First-principles data

vdW-DF3-opt2 run on Au3Pd3Mg(10-10) surface (space group #176), slab thickness = 12.8 Å (remark: doubtful: it includes the strain energy of another functional's geometry) finished: surface energy per unit area = 1.49 J/m2